Simulation summary

K2ThSnSe4 in P2/m
functional: rev-vdW-DF2
ΔHf: -1.33 eV per atom

Y2SnC in R-3m
functional: PET-OMat-S (machine-learned potential)
ΔHf: -0.60 eV per atom